Simulation summary

Cs2PdS2 in No. 71 was studied in mBEEF, where its formation enthalpy equals -1.03 eV/atom.
Within r²SCAN, CsNO2 in Amm2 is found to have a mean atomic volume of 20.4 Å^3/atom.
Experimentally, TiSi (Pnma) has a band gap of 0 eV (metallic, no gap). TiSi in No. 11 was studied in HSE12s, where its theoretical electronic band gap equals 0.00 eV.
Within HSE, Al3NP2 in No. 115 (under uniaxial strain of +1.5% in the [001] direction) is found to have a theoretical electronic band gap of 1.06 eV.
Within PET-OMat-S (machine-learned potential), La2ScAu in P4mm is found to have a formation enthalpy of -0.38 eV/atom.
CdMgSeTe in No. 24 was studied in r²SCAN, where its harmonic average of the effective mass of holes over crystal directions equals 0.386 m₀.
TiZr3Ga2 in Fmm2 was studied in HSE, where its mean density of states in a window of roughly ±0.2 eV centred on E_F equals 0.738 states/eV per atom.
Within PET-OMat-S (machine-learned potential), Ca2TiGeO6 in No. 225 is found to have a longitudinal wave velocity of the polycrystalline aggregate of 8.489 km s⁻¹, a transverse wave speed c_T in a polycrystalline solid of 4.882 km s⁻¹ and an elastic Debye temperature θ_D of 719.9 K.
MoSnO4 in No. 198 was studied in r²SCAN, where its formation enthalpy equals -1.89 eV/atom.
RuRh3Pt4 in No. 123 was studied in AM05, where its mean atomic volume equals 14.4 Å^3/atom.
Within HSE, Mg2ScAu in No. 216 is found to have a mean density of states in a window of roughly ±0.2 eV centred on E_F of 0.403 states/eV per atom, an average Fermi velocity of 4.871 10⁵ m/s, a shear modulus (VRH average) of 38.35 GPa, an aggregate Young's modulus Y (VRH) of 97.54 GPa, a C11 of 93.51 GPa and a C12 of 60.04 GPa.
Within DD-RSH-CAM, Rb2AuBr in No. 166 is found to have a theoretical electronic band gap of 4.22 eV.